First-principles data

Compound & Symmetry & Case & Theory & Remark & Result & experiment \\
\hline
antipolar orthorhombic (Pbca) Hf0.5Zr0.5O2 with Ge on 6.25% of the cation sites & - & clamped to the polar phase's (001) plane at +2% biaxial strain, in its own lowest orientation, one quasi-random Hf15Zr15Ge2O64 cell & HSE06 on r2SCAN+rVV10 geometries & not checked against measurements & ΔE relative to the polar Pca2_1 film 47.7 meV per formula unit & - \\
non-crystalline In$_2$O$_3$ & - & reaction In-O + H2O → In-OH + H-O of one molecule with one In-O bond, attack on the In of an InO6 unit at one 2.02 Å bond chosen for a low saddle point, leaving O shared by 3 In at 98° and 138° to that bond & r2SCAN+rVV10 & a learned potential made the glass; other bonds change too; rough, as the saddle's unstable mode wasn't resolved; the attacked bond doesn't fully break & zero-point energy correction to the transition-state energy relative to the free gas and the empty glass 0.09 eV & - \\
Nb & Im-3m & Mo migration by the vacancy mechanism, path: the lowest for long-range travel, on Nb's site, paired with a vacancy of Nb & r2SCAN & a rival form or path lies close; an unconfirmed saddle; the same calculation in PBEsol missed its lab check & lowest eigenvalue of the saddle-point elastic dipole tensor relative to the orientation-averaged ground state (positive for lattice expansion) -5.2 eV; intermediate principal value of the saddle-point elastic dipole tensor relative to the orientation-averaged ground state (positive = expansive) 2.3 eV; largest eigenvalue of ΔP$_{ij}$ = P$_{ij}$(saddle) − ⟨P$_{ij}$(ground state)⟩ averaged over orientations (positive for lattice expansion) 2.3 eV & - \\
transfer of one O atom from adsorbed CH$_3$NC(CH$_3$)(O)NCH$_3$ to the Ru(0001) surface to leave adsorbed Me-amd & - & Me-amd: N,N'-dimethylacetamidinate & RPBE//rev-vdW-DF2 & - & intrinsic activation energy of the surface step, from the adsorbed reactant 0.38 eV & - \\
amorphous InGaZnO4 (cooled at 270 K/ps) & - & O atom (bonded to 3 In and 1 Ga at 1.90 to 2.56 Å), defect-free, quenched sample 2 & r2SCAN & such values missed their lab check; a learned potential made the glass & C_Q (e²qQ/h) of ¹⁷O 3.59 MHz; asymmetry η$_Q$ of the quadrupole coupling tensor 0.26 & - \\
(110) silicon with a nitrided SiO$_2$ dielectric & - & Si atom (bonded to 1 O at 1.62 Å, 1 N at 1.75 Å and 2 Si at 2.30 to 2.38 Å; 1.8 Å from the defect's centre; 0.8 Å into the Si from the interface) at an N dangling bond (backed by two Si) (charge 0; spin moment 1 μB; 0.2 Å into the Si from the interface) in a stack & r2SCAN ΔSCF on HSE06 geometries & atoms' shifts narrowly missed their lab check; one small model of the interface; the mean of any spin-split line; the defect has rebonded away from its first site; the frozen core made Si's shifts 12% too large in test molecules & Si 2p binding energy shift with respect to the average in the interior of defect-free silicon 1.35 eV & - \\
La–Y co-doped polar o-phase ZrO$_2$ (Pca2_1) with La on 3.12% and Y on 3.12% of cation sites, compensated by vacancies on 1.56% of O sites & - & 0 GPa, Zr$_{30}$LaYO$_{63}$ quasirandom supercell, single configuration & r2SCAN & not checked against measurements & bulk modulus K (VRH) 194 GPa; polycrystalline shear modulus in the Hill approximation 98 GPa & - \\
OH⁻-induced splitting of the Si–N bond of the water-solvated silicon nitride cluster Si(NH$_2$)$_3$-NH$_2$ & - & with 3 extra explicit water molecules and 1 M etchant, via an associative route & r2SCAN-D4/SMD//B3LYP-D4 & this method missed its lab check; the change with temperature is unreliable; ωB97M-V's Si-N barriers are far below those from measured etch rates & log₁₀(k$_{TST}$/s⁻¹) per bond (80 °C, [etchant] = 1 M) 1.3 & - \\
ScAl & Pm-3m & interstitial Al & PBEsol & the same calculation in r2SCAN missed its lab check on diffusion in compounds & migration barrier 0.95 eV; activation enthalpy of diffusion, ΔH$_f$ + ΔH$_m$, at stoichiometry and 300 °C 4.17 eV; activation energy for migration, measured from the lowest-lying metastable configuration on the path 0.95 eV & - \\
pristine tungsten (110) substrate & - & C atom (in C4H4; bonded to H and C, and to 2 W of the surface) of reacted thiophene (split into C4H4 (on W) and S (on W)), areal coverage of 0.88 per square nanometer & RPBE ΔSCF on r2SCAN+rVV10 geometries & its lab check passed, but had no case like this; other products may be lower & BE(C 1s) relative to the Fermi edge with single-line experimental calibration 282.93 eV & - \\
gaseous SnH2(NMe3)⁺ & - & doublet, cation of: dihydrido(trimethylamine)tin & ωB97X-D3(BJ) & - & zero-point energy correction 3.730 eV & - \\
the gas-phase dissociative electron attachment e⁻ + CH2I → CH2 + I⁻ & - & - & PBE0-D3(BJ)//ωB97X-D3(BJ) & not checked against measurements & thermochemical threshold at 0 K -0.11 eV & - \\
Si & Fd$\bar{3}$m & cleavage fracture on (211) planes, each fracture surface keeps part of the same atomic plane & r2SCAN & not checked against measurements; this cut was chosen for its relaxed work, and a flat one may break fewer bonds & unrelaxed work of separation (both surfaces combined) 4.21 J/m^2; peak tensile stress in unrelaxed cleavage 25.6 GPa; opening δ at σ$_{max}$ 0.69 Å; rigid W$_{sep}$ per broken bond 2.38 eV & - \\
gaseous Ru(C2H4)(CO)⁺ & - & cation of: carbonyl(ethylene)ruthenium & ωB97M-V//ωB97X-D3(BJ) & - & multiplicity of the electronic ground state 2 & - \\
unsupported 3-cation-layer ZrO$_2$ (001) slab cleaved from the monoclinic P21/c phase & - & clean surface & r2SCAN+rVV10 & not checked against measurements; it may have no barrier to the lower form; only metastable; the k-mesh can miss a band edge & ionization energy (IE) on the side with the higher vacuum energy 7.31 eV; ionization potential (IP) at the face with the lower vacuum level 7.08 eV; electron affinity (EA) at the higher-vacuum-level face 3.38 eV; E$_{vac}$ − E$_{CBM}$ on the side where the vacuum level is lower 3.15 eV; calculated electronic band gap (counting any surface states) 3.93 eV & - \\
Al(CH3)3 adsorbed on Al-terminated θ-CuAl2(001) precovered with 1.6 dmap per nm² & - & 1.83 nm² cell, dmap: 1-dimethylamino-2-propoxide & r2SCAN+rVV10//rev-vdW-DF2 & the same calculation in rev-vdW-DF2 missed its lab check on clean surfaces & E$_{ads}$ (negative if bound) -0.92 eV & - \\
F-loss channel forming Fe(CO)⁻ in DEA to gaseous FeF(CO) & - & - & B2GP-PLYP-D3(BJ)//ωB97X-D3(BJ) & not checked against measurements; spin-contaminated & thermochemical threshold at 0 K 5.03 eV & - \\
HfO$_2$:Ce (6.25 cat%) in the monoclinic P21/c phase & - & on a (111) polar-phase template at +2% epitaxial strain, in its own energetically favored orientation, one Hf$_{30}$Ce$_2$O$_{64}$ quasirandom configuration & LDA & not checked against measurements & calculated electronic band gap (counting any defect levels) 2.33 eV & - \\
amorphous Ga$_2$O$_3$ (a-Ga$_2$O$_3$) & - & O atom (neighbours Ga at 1.88 Å (which has 4 O), Ga at 1.89 Å (4 O), Ga at 1.95 Å (5 O); 1.97 Å from the defect) at an O vacancy (charge +2; the missing O was bonded to 2 Ga; nearest metals Ga at 2.4 Å, Ga at 2.7 Å, Ga at 3.0 Å, Ga at 3.3 Å and Ga at 3.5 Å) & HSE06 on r2SCAN geometries & such values missed their lab check; a learned potential made the glass & C_Q (e²qQ/h) of ¹⁷O 6.31 MHz; asymmetry η$_Q$ of the quadrupole coupling tensor 0.43 & - \\
wurtzite-type ZnO with magnesium substituted on 50% of the cation sites & - & (0001) epitaxial film, +2% biaxial strain, alloy modeled by one Zn$_{24}$Mg$_{24}$O$_{48}$ SQS & r2SCAN+rVV10 & - & volume per cation 23.72 Å3; c/a ratio 1.508; ⟨u⟩ 0.3988; half the trace of the in-plane stress tensor (tensile positive) 3.4 GPa & - \\
Si0.5Ge0.5(100)-(2×1), with one H on each dimer atom & - & C atom (in C4H10Al; bonded to 2 H, C and Al; one of 2 alike) of reacted AlEt3 (split into C4H10Al (on Ge) and C2H5 (on Si)), coverage 0.82 per nm² & HSE06 ΔSCF on r2SCAN+rVV10 geometries & not checked against measurements; one random arrangement of the alloy; other products may be lower & C 1s binding energy shift relative to C bonded to 2 H, C and Al in gas-phase triethylaluminum -0.94 eV & - \\
Pt & Fm$\bar{3}$m & (775) surface plane, vicinal to (111), no surface reconstruction & r2SCAN+rVV10 on rescaled PBEsol geometries & not checked against measurements; run without spin, though a magnetic state lies lower & surface energy 2.10 J/m^2 & Pt (Fm-3m): mean surface energy = 2.28 J/m² (polycrystal) \\
gaseous TiHF & - & name: fluorohydridotitanium & ωB97M-V//ωB97X-D3(BJ) & not checked against measurements & ionisation energy (vertical) 7.84 eV; IE_ad 7.61 eV & - \\
Al(CH$_3$CH(CH$_3$)O)I2 on the Al-terminated γ-TiAl(110) surface & - & - & r2SCAN+rVV10//rev-vdW-DF2 & the same calculation in rev-vdW-DF2 missed its lab check on binding energies; some starts fell apart, so it may be short-lived; the slab's lower magnetic state isn't used & Gibbs adsorption energy within the harmonic approximation at 200 °C and 10 Pa -1.51 eV; Gibbs adsorption energy within the harmonic approximation at 300 °C and 10 Pa -1.21 eV; Gibbs adsorption energy within the harmonic approximation at 400 °C and 10 Pa -0.91 eV & - \\